Simulation summary

CCSD(T)//ωB97X-D3(BJ) run on the gas-phase dissociative electron attachment e⁻ + GeCl2Br2 → GeClBr2 + Cl⁻ (remark: not checked against measurements) finished: thermochemical threshold energy at 0 K = 0.21 eV
scalar-relativistic r²SCAN run on isolated neutral Zn–As atom pair, lowest electronic state found, spin-unrestricted finished: expectation value of S² (2 Å apart) = 0.76, expectation value of S² (2.2 Å apart) = 3.76, expectation value of S² (2.4 Å apart) = 3.76
rev-vdW-DF2 run on B2/γ-TiAl(110) (Al-terminated) (remark: this method missed its lab check) finished: formation energy (against BH3(g) and H2(g)) = -1.73 eV
r2SCAN run on melt-quenched amorphous InGaZnO4 (quench rate 270 K/ps), O atom (bonded to 2 In and 1 Zn at 1.86 to 2.06 Å), defect-free, quenched sample 4 (remark: such values missed their lab check; a learned potential made the glass) finished: quadrupole coupling C_Q of ¹⁷O = 5.34 MHz, field-gradient asymmetry η = 0.31
r²SCAN+rVV10 run on amorphous SiBCN (hydrogen content 8 at.%, cell composition Si28B24N54C8H10), reaction B-C + H2 → B-H + H-C of one molecule with one B-C bond, mean over 3 typical bonds (remark: barely checked against measurements; the glass is a bond-switching model; this glass's gap and easiest reactions may be those of defects; probably about 0.2 eV too low, to judge by coupled cluster on molecules) finished: transition-state energy (relative to the free gas and the empty glass) = 2.03 eV, activation barrier (from the molecule's lowest state beside the bond) = 2.00 eV
one-shot HSE06 on r²SCAN+rVV10 orbitals and geometries run on a free-standing (100) film of 8 cation layers cut from tetragonal (P42/nmc) HfO2, indexed on a 3.6 × 3.6 × 5.2 Å cell, with 2 H2O taken up on each face per 37 Å² cell (remark: not checked against measurements; sensitive to the arrangement of H; the k-mesh can miss a band edge) finished: ionisation energy (mean of both faces) = 6.16 eV, electron affinity (mean of both faces) = 0.80 eV, calculated band gap (counting any surface states) = 5.4 eV
PBEsol run on Lu-doped wurtzite GaN with Lu on 16.7% of cation sites, (0001) film at +1% biaxial strain, one quasi-random Ga40Lu8N48 cell (remark: not checked against measurements) finished: static permittivity perpendicular to c (at fixed strain) = 10.91, static permittivity along c (at fixed strain) = 12.75
HSE06 on r²SCAN geometries run on GaN [P63mc], B on Ga's site at the extrinsic stacking fault on (0001), charge 0 (remark: not checked against measurements) finished: segregation energy (on the site nearest the fault plane, negative if bound) = -0.002 eV, segregation energy (on the lowest site near the fault, negative if bound) = -0.012 eV
HSE06 run on ZnO, N interstitial defect (N_i) (remark: this charge state isn't settled) finished: distance from the N atom to its nearest neighbour, O (charge +3) = 1.24 Å, distance from the N atom to its nearest neighbour, O (charge +1) = 1.24 Å, distance from the N atom to its nearest neighbour, O (charge 0) = 1.35 Å
r2SCAN run on Ag(111) slab [Fm-3m], 16.6 Å slab, relaxed in the 1×1 cell, cut between atomic planes 2.37 Å apart finished: work function = 4.4 eV; vs measured: work function 4.6 eV (single crystal, (111) face, UPS secondary electron cutoff)
PBEsol + SOC + Boltzmann transport run on body-centered cubic W(100) covered by a thin melt-quenched TaN overlayer, layer of 44 atoms per nm², mean of 2 samples, 161 Å² surface cell (remark: the same calculation in r2SCAN missed its lab check; a learned potential made the layer; the bare face reconstructs in this cell) finished: diffuseness 1 - p of electron scattering (share of drift momentum lost, 0 if specular) = 0.672, added resistivity times thickness per surface of a thick film = 13.58 μΩ cm nm
LDA on r²SCAN+rVV10 geometries run on free-standing (010) slab of polar orthorhombic (Pca21) Hf0.5Zr0.5O2 with 2 cation layers, polar axis c, Hf and Zr in alternate planes, with 2 × (O replaced by 2 F) on each face per 27 Å² cell (remark: not checked against measurements; it may have no barrier to the lower form; only metastable) finished: surface energy (mean of both faces, relative to the crystal and free HF and H2O at 0 K) = -1.0 J/m2, energy relative to the bulk monoclinic (P21/c) phase and free HF and H2O at 0 K = -746.3 meV per cation, magnitude of the difference between its faces' vacuum levels = 0.00 eV